First-principles data

formula, system, functional, remark, result
"one Au atom on free-standing monolayer h-BN with a single B vacancy, at 6% biaxial tension", at the transition state for passing through, r²SCAN+rVV10, -, distance from the sheet's mid-plane 0.49 Å; QTAIM charge of Au 0.79 e; μ_Au (Hirshfeld) 0.00 μB; total spin magnetic moment 0 μB; minimum Au–N distance 1.96 Å; energy cost of deforming the sheet 0.53 eV
one rhenium adatom on free-standing graphene bearing a Stone-Wales defect, at the transition state for passing through, r²SCAN+rVV10, -, distance from the sheet's mid-plane 1.26 Å; QTAIM charge of Re 1.09 e; μ_Re (Hirshfeld) 0.92 μB; total spin magnetic moment 1 μB; minimum Re–C distance 1.98 Å; energy cost of deforming the sheet 7.43 eV
single Pd atom on freestanding pristine monolayer WSe2 in the 1H phase, at the transition state for passing through, r²SCAN+rVV10, -, distance from the sheet's mid-plane 0.81 Å; QTAIM charge of Pd -0.19 e; μ_Pd (Hirshfeld) 0.04 μB; total spin magnetic moment 0 μB; minimum Pd–Se distance 2.35 Å; minimum Pd–W distance 2.50 Å
one Li atom on free-standing monolayer graphene with a single C vacancy at 2% biaxial stretching, where it lands, r²SCAN+rVV10, this method missed its lab check, distance from the sheet's mid-plane 1.43 Å